DFT results

With transition-state theory on r²SCAN+rVV10, we obtain for the reaction TiCl4 → TiCl4* (between the inhibitors) at a full inhibitor layer of bis(dimethylamino)dimethylsilane (bound by SiMe2(NMe2)2 → SiC6H17N2* + ½ H2; 1.9 per nm²) on bare Ru(0001) (1.57 nm² cell, gas at 10 Pa) (remark: not checked against measurements; from a constrained structure, not a true saddle; other bonds change too; the inhibitors move aside, over an unknown barrier; the top may be a constrained point on the way into the layer; with estimated vibrations) a log10 of the reverse rate constant in s⁻¹ (250 °C) of -0.3.

Calculations on the reaction Ru(cymene)(chd) → Ru(cymene)* + chd* (Ru(cymene)(chd) = (1,3-cyclohexadiene)(p-cymene)ruthenium) at a full inhibitor layer of bis(dimethylamino)dimethylsilane (bound by SiMe2(NMe2)2 → SiC4H12N* + C2H6N*; 1.1 per nm²) on clean (100)-oriented TiN surface (A = 1.78 nm², P = 10 Pa) with transition-state theory on r²SCAN+rVV10 (remark: not checked against measurements; a spectator ligand has slipped on or left its metal; an unconfirmed saddle; other bonds change too; with estimated vibrations) yield a log10 of the reverse rate constant in s⁻¹ (250 °C) of 0.7.

Calculations on the reaction O-H* + RuO4 → O-RuO3(OH)* on surface-hydroxylated (-111)-oriented monoclinic HfO2 carrying 2.3 terminally bound and 2.3 bridged OH per nm² (A = 1.31 nm², P = 10 Pa) with transition-state theory on r²SCAN+rVV10 (remark: this method missed its lab check on sticking probabilities; a lower path may exist; other bonds change too; the reference surface relaxed to a lower form; the surface rearranged as it relaxed) yield a log10 of the reverse rate constant in s⁻¹ (250 °C) of 6.7.

With transition-state theory on ωB97M-V//r²SCAN+rVV10, we obtain for the reaction O-H* + HfCl4 → O-HfCl3* + HCl at a full inhibitor layer of (dimethylamino)trimethylsilane (bound by SiMe3(NMe2) + H* → SiC3H9* + C2H7N; 2.5 per nm²) on alpha-cristobalite SiO2(101) with 4.9 surface hydroxyls per nm² present as single silanols (A = 1.63 nm², P = 10 Pa) (remark: not checked against measurements; from a constrained structure, not a true saddle; the true top may be higher; with estimated vibrations) a log10 of the reverse rate constant in s⁻¹ (250 °C) of 12.9.

With transition-state theory on optB88-vdW//r²SCAN+rVV10, we obtain for the reaction Ru(tmm)(CO)3 → C7H5O3Ru* + H* (by C-H scission, and then H2O leaves to the gas; Ru(tmm)(CO)3 = tricarbonyl(trimethylenemethane)ruthenium) at a full inhibitor layer of ethanol (bound by EtOH + OH* → C2H5O* + H2O; 5.7 per nm²), less one molecule per cell, on wz-CoO(0001) with 5.7 bridging OH nm⁻², as a model of the native oxide on cobalt (A = 1.40 nm², P = 10 Pa) (remark: not checked against measurements; from a constrained structure, not a true saddle; other bonds change too; the inhibitors move aside, over an unknown barrier; this method nearly closes the oxide's gap; with estimated vibrations) a log10 of the reverse rate constant in s⁻¹ (250 °C) of 5.6.

With transition-state theory on rev-vdW-DF2//r²SCAN+rVV10, we obtain for the reaction HfCl4 → HfCl3* + Cl* at a full inhibitor layer of butylamine (bound by BuNH2 → C4H10N* + ½ H2; 6.1 per nm²) on clean tungsten (110) surface (A = 1.48 nm², P = 10 Pa) (remark: not checked against measurements; a higher saddle may lie on the way; from a constrained structure, not a true saddle; the top may be a constrained point on the way into the layer; with estimated vibrations) a log10 of the reverse rate constant in s⁻¹ (250 °C) of -0.1.

With transition-state theory on optB88-vdW//r²SCAN+rVV10, we obtain for the reaction butanal → butanal* (bound by its C and its O, with one of the surface's OH pulled off it and onto the C in the product's settled form) on amorphous Al2O3 film surface with an areal OH density of 7.2/nm² (A = 1.11 nm², P = 10 Pa) (remark: r2SCAN+rVV10 missed its lab check on sticking probabilities; one patch of a glass that a learned potential made; the slab has a lower form) a log10 of the reverse rate constant in s⁻¹ (250 °C) of 1.7.

Calculations on the reaction Hf(NMe2)4 → C8H23HfN4* + H* (by C-H scission; Hf(NMe2)4 = tetrakis(dimethylamido)hafnium) at a full inhibitor layer of 3-hexyne (bound by hexyne → C6H9* + H*; 2.6 per nm²), less one molecule per cell, on clean C54-TiSi2(001) (A = 1.57 nm², P = 10 Pa) with transition-state theory on optB88-vdW//r²SCAN+rVV10 (remark: not checked against measurements; from a constrained structure, not a true saddle; the slab has a lower form; with estimated vibrations) yield a log10 of the reverse rate constant in s⁻¹ (250 °C) of 3.2 and a log10 of the reaction probability per collision (250 °C) of -3.8.

Calculations on the reaction MoO2Br* + H2 → MoHO2* + HBr on hydroxylated monoclinic ZrO2(-111), with 4.5 bridging OH per nm², carrying the product of O-H* + MoO2Br2 → O-MoO2Br* + HBr (1.33 nm² cell, gas at 10 Pa) with transition-state theory on optB88-vdW//r²SCAN+rVV10 (remark: not checked against measurements; the reference surface relaxed to a lower form) yield a log10 of the reverse rate constant in s⁻¹ (250 °C) of 11.8 and a log10 of the reaction probability per collision (250 °C) of -17.7.

Calculations on the reaction Hf(NMe2)4 → C8H23HfN4* + H* (by C-H scission; Hf(NMe2)4 = tetrakis(dimethylamido)hafnium) at a full inhibitor layer of aniline (bound by aniline → C6H6N* + ½ H2; 3.9 per nm²), less one molecule per cell, on clean copper (100) surface (A = 1.01 nm², P = 10 Pa) with transition-state theory on r²SCAN+rVV10 (remark: not checked against measurements; a product has no bond to the surface, and might desorb; from a constrained structure, not a true saddle; the inhibitors move aside, over an unknown barrier; with estimated vibrations) yield a log10 of the reverse rate constant in s⁻¹ (250 °C) of 11.5.

Calculations on the reaction MoO2Cl2 → MoOCl2* + O* at a full inhibitor layer of hexanethiol (bound by HexSH → C6H13S* + ½ H2; 5.9 per nm²), less one molecule per cell, on clean molybdenum (110) surface (A = 1.54 nm², P = 10 Pa) with transition-state theory on r²SCAN+rVV10 (remark: not checked against measurements; from a constrained structure, not a true saddle; the inhibitors move aside, over an unknown barrier; the reference layer relaxed to a lower form; the top may be a constrained point on the way into the layer; with estimated vibrations) yield a log10 of the reverse rate constant in s⁻¹ (400 °C) of -13.6 and a log10 of the reaction probability per collision (400 °C) of -2.8.

With transition-state theory on rev-vdW-DF2//r²SCAN+rVV10, we obtain for the reaction Ru(EtCp)2 → C14H17Ru* + H* (by C-H scission; Ru(EtCp)2 = bis(ethylcyclopentadienyl)ruthenium) at a full inhibitor layer of bis(dimethylamino)dimethylsilane (bound by SiMe2(NMe2)2 + H* → SiC4H12N* + C2H7N; 2.0 per nm²) on amorphous MoO3 with an OH density of 4.1 nm⁻², as a model of native Mo oxide (A = 1.46 nm², P = 10 Pa) (remark: not checked against measurements; a structure isn't fully relaxed; from a constrained structure, not a true saddle; its electronic state is in doubt; one patch of a glass that a learned potential made; with estimated vibrations) a log10 of the reverse rate constant in s⁻¹ (250 °C) of 0.9.